DFT-PBEsol gives Pt_Ir (next to 12 Ir) in RuIr7 intermetallic in Fm-3m (1 in 28) an electronic density of states near the Fermi level (within about 0.4 eV) of 0.944 states/eV per atom.

HISS gives neutral V_Ta in tantalum niobium iron boride TaNbFe2B2 in Amm2 (30-atom cell) an electronic density of states near the Fermi level (within about 0.4 eV) of 0.213 states/eV per atom, a spin polarisation of the electronic states near the Fermi level of -10.82 %, a net spin magnetization integrated over the cell of 25.75 μB and a maximum site-projected spin moment of 3.165 μB.

HSE03 predicts that the lithium cobalt germanide LiCo6Ge6 in P-31m has an electronic density of states near the Fermi level (within about 0.4 eV) of 0.286 states/eV per atom.

r²SCAN+SOC gives neutral V_Sc in scandium hafnium nitride ScHf4N4 in I4/m (36-atom cell) an electronic density of states near the Fermi level (within about 0.4 eV) of 0.300 states/eV per atom.